Calculated properties

| compound | case | functional | remark | result |
|---|---|---|---|---|
| a-HfO2 slab with a surface OH concentration of 6.7 per nm² | reaction O-AlMeCl* + H2O → O-AlCl(OH)* + CH4 (co-reactant's ligand exchange; following O-H* + AlMe2Cl → O-AlMeCl* + CH4; the grafted Al is bonded to one O and one OH of the surface), in-plane supercell area of 1.19 nm² | transition-state theory on rev-vdW-DF2//r²SCAN+rVV10 | r2SCAN+rVV10 missed its lab check on barriers; one patch of a glass that a learned potential made; the barrier may be largely the molecule's release from another site | log10(kf/s⁻¹) at 300 °C starting from the adsorbed pre-reaction complex 4.4; log10(kf/s⁻¹) at 400 °C starting from the adsorbed pre-reaction complex 5.5 |
| the gas-phase protolysis TaH3Cp2 + PH3 → TaH2(PH2)Cp2 + H2 | - | PW6B95-D3(BJ)//ωB97X-D3(BJ) | the same calculation in ωB97M-V missed its lab check on transition metals' reaction enthalpies | ΔrH(298 K) -24.7 kJ/mol |